| Crystal | Functional | Remark | E_f (vs. Mo(s), HF(g), PH3(g), H2(g)) [eV] |
|---|---|---|---|
| Mo(PF3) adsorbed on Mo/N-terminated β-Mo2N(001) | optB88-vdW//rev-vdW-DF2 | the same calculation in rev-vdW-DF2 missed its lab check | -1.34 |